Computed values

Ru2NiSi6(100) (Immm), film thickness 7.7 Å / r2SCAN meta-GGA / surface energy 1.42 J/m2
ordered InP0.5Sb0.5(11-20) (R3m), film thickness 6.7 Å / DFT (PBE) / surface energy 0.41 J/m2
rhombohedral Bi(0001) (R-3m), film thickness 11.5 Å / DFT (PBE) (remark: doubtful: it includes the strain energy of another functional's geometry) / surface energy 0.15 J/m2; vs expt.: Bi (phase not stated): mean surface energy 0.55 J/m² (523 K, approximate value)
TiTaAl4(010) (Amm2), film thickness 3.9 Å / r2SCAN meta-GGA / surface energy 1.97 J/m2